cassiterite (SnO$_{2}$), Sn-site Al paired with Sn-site Zn, charge -2, spin 1/2, about Cs symmetry, nucleus: Sn with 6 O at 1.99 to 2.12 Å, 3.67 Å from the atom with the most spin
functional: r2SCAN on HSE06 geometries
remark: the isotropic part lacks core polarization
isotropic ¹¹⁹Sn hyperfine coupling constant A$_{iso}$: 19.7 MHz
¹¹⁹Sn dipolar hyperfine coupling T (A∥ = a$_{iso}$ + 2T): -0.43 MHz